Calculated properties

| Crystal | System | Theory | Remark | per-cell reduction in infrared intensity IIR, from peak height as a single-line equivalent [km/mol] |
|---|---|---|---|---|
| α-cristobalite SiO2(101) slab bearing 4.9 single silanols (≡Si-OH) per square nanometer of surface | loss peak (mostly the O-H stretch of hydrogen-bonded OH bonded to Si) in the infrared difference spectrum (after less before, reacting groups only, field normal to the surface, 20 cm-1 line width) of the step Zr-O-H* + Hf(NMe2)4 → Zr-O-Hf(NMe2)3* + HNMe2 (earlier: ZrCl4 binds at O-H and loses Cl as HCl, then H2O replaces the grafted group's Cl with OH, releasing HCl (three times)), cell covering 1.6 square nanometres | r2SCAN+rVV10 | not checked against measurements; the product may have lower forms | 250 |